Simulation summary

At the r²SCAN molecular dynamics level, the recoil ejection of W from the surface of initially clean W(110) with 10.6 O atoms added per nm² (outward normal kick of 17.97 eV, W site with 10 W-W and 3 W-O bonds to the surface, 1.16 Å down from the uppermost atom, 0.85 nm² surface cell at 0 K, one trajectory) shows an outward z-displacement of W at time 13.65 fs of 0.58 Å, an outward z-displacement of W at time 25.17 fs of 1.02 Å, an outward z-displacement of W at time 39.76 fs of 1.56 Å, an outward z-displacement of W at time 52.59 fs of 2.01 Å, an outward z-displacement of W at time 69.16 fs of 2.54 Å and an outward z-displacement of W at time 86.98 fs of 3.05 Å.